Mn2TeSe2 (Immm) by r2SCAN meta-GGA → free-carrier plasma energy without interband screening 3.27 eV, smallest eigenvalue of the unscreened plasma frequency tensor 2.63 eV, lowest bulk plasmon energy 17.74 eV, solar absorptance αs (opaque) 51 %, T_lum (film thickness 10 nm) 38 %, width of the hyperbolic region 0.00 eV
SrLaAg2 (Amm2) by r2SCAN meta-GGA → free-carrier plasma energy without interband screening 3.50 eV, smallest eigenvalue of the unscreened plasma frequency tensor 2.75 eV, lowest bulk plasmon energy 10.16 eV, Q_LSP (−ε′/ε″) at 633 nm 0.46, solar absorptance αs (opaque) 38 %, T_lum (film thickness 10 nm) 43 %
Ba2PdPtZn6 (Fm-3m) by r2SCAN meta-GGA → free-carrier plasma energy without interband screening 2.88 eV, lowest bulk plasmon energy 1.18 eV, spectral width of the transmission window above the plasmon 0.00 eV, solar absorptance αs (opaque) 55 %, T_lum (film thickness 10 nm) 28 %, average interband ε₂ between 800 and 2500 nm 12
Ta2Nb2Pd (Fmmm) by r2SCAN meta-GGA → free-carrier plasma energy without interband screening 5.57 eV, smallest eigenvalue of the unscreened plasma frequency tensor 4.41 eV, lowest bulk plasmon energy 14.06 eV, Q_LSP (−ε′/ε″) at 633 nm 0.35, solar absorptance αs (opaque) 33 %, T_lum (film thickness 10 nm) 22 %
cubic holmium dihydride by r2SCAN meta-GGA → free-carrier plasma energy without interband screening 4.93 eV, lowest bulk plasmon energy 1.75 eV, interband absorption edge 2.21 eV, spectral width of the transmission window above the plasmon 0.46 eV, solar absorptance αs (opaque) 47 %, T_lum (film thickness 10 nm) 79 %
YAu2In3 (Pmc21) by r2SCAN meta-GGA → free-carrier plasma energy without interband screening 3.59 eV, smallest eigenvalue of the unscreened plasma frequency tensor 2.90 eV, lowest bulk plasmon energy 11.93 eV, Q_LSP (−ε′/ε″) at 633 nm 0.42, solar absorptance αs (opaque) 30 %, T_lum (film thickness 10 nm) 16 %
Sc2TiRu5Si2 (P4/mbm) by r2SCAN meta-GGA → free-carrier plasma energy without interband screening 3.30 eV, smallest eigenvalue of the unscreened plasma frequency tensor 2.78 eV, lowest bulk plasmon energy 20.66 eV, solar absorptance αs (opaque) 49 %, T_lum (film thickness 10 nm) 18 %, width of the hyperbolic region 0.00 eV
UIrPt4 (F-43m) by r2SCAN meta-GGA → free-carrier plasma energy without interband screening 3.35 eV, Q_LSP (−ε′/ε″) at 633 nm 0.16, solar absorptance αs (opaque) 33 %, T_lum (film thickness 10 nm) 14 %, average interband ε₂ between 800 and 2500 nm 69
Ca3Pd2Ga3Ge (P-62m) by r2SCAN meta-GGA → free-carrier plasma energy without interband screening 3.84 eV, lowest bulk plasmon energy 12.43 eV, Q_LSP (−ε′/ε″) at 633 nm 0.02, solar absorptance αs (opaque) 40 %, T_lum (film thickness 10 nm) 21 %, width of the hyperbolic region 0.00 eV
Mg4RhPdGe2 (P-6m2) by r2SCAN meta-GGA → free-carrier plasma energy without interband screening 4.76 eV, smallest eigenvalue of the unscreened plasma frequency tensor 0.89 eV, lowest bulk plasmon energy 14.66 eV, Q_LSP (−ε′/ε″) at 633 nm 0.03, solar absorptance αs (opaque) 44 %, T_lum (film thickness 10 nm) 29 %
Zr2Cu2Ag (P4/mbm) by r2SCAN meta-GGA → free-carrier plasma energy without interband screening 3.32 eV, smallest eigenvalue of the unscreened plasma frequency tensor 2.79 eV, lowest bulk plasmon energy 14.38 eV, solar absorptance αs (opaque) 46 %, T_lum (film thickness 10 nm) 28 %, width of the hyperbolic region 0.00 eV
Ag3Au4Al2 (C2/m) by r2SCAN meta-GGA → free-carrier plasma energy without interband screening 6.38 eV, smallest eigenvalue of the unscreened plasma frequency tensor 5.70 eV, Q_LSP (−ε′/ε″) at 633 nm 1.3, solar absorptance αs (opaque) 24 %, T_lum (film thickness 10 nm) 31 %, width of the hyperbolic region 0.00 eV
MnRh4Ga5 (P4/mmm) by r2SCAN meta-GGA → free-carrier plasma energy without interband screening 3.95 eV, smallest eigenvalue of the unscreened plasma frequency tensor 3.82 eV, lowest bulk plasmon energy 19.19 eV, solar absorptance αs (opaque) 45 %, T_lum (film thickness 10 nm) 29 %, width of the hyperbolic region 0.00 eV
BiTeSe4 (P2/m) by r2SCAN+rVV10 → free-carrier plasma energy without interband screening 2.89 eV, smallest eigenvalue of the unscreened plasma frequency tensor 2.74 eV, lowest bulk plasmon energy 7.60 eV, solar absorptance αs (opaque) 56 %, T_lum (film thickness 10 nm) 19 %, width of the hyperbolic region 0.00 eV
Nb2Ni3Ga (Fmmm) by r2SCAN meta-GGA → free-carrier plasma energy without interband screening 4.38 eV, smallest eigenvalue of the unscreened plasma frequency tensor 3.17 eV, lowest bulk plasmon energy 16.42 eV, solar absorptance αs (opaque) 38 %, T_lum (film thickness 10 nm) 14 %, width of the hyperbolic region 0.00 eV
W4Pt5Cu (P4/mmm) by r2SCAN meta-GGA → free-carrier plasma energy without interband screening 5.42 eV, smallest eigenvalue of the unscreened plasma frequency tensor 3.76 eV, lowest bulk plasmon energy 14.11 eV, Q_LSP (−ε′/ε″) at 633 nm 0.04, solar absorptance αs (opaque) 35 %, T_lum (film thickness 10 nm) 15 %